Computed values

Formula & Symmetry & System & Functional & γ_surf [J/m²] \\
\hline
La2Ir5Ga2 & R-3m & (10-17) surface & r²SCAN & 1.64 \\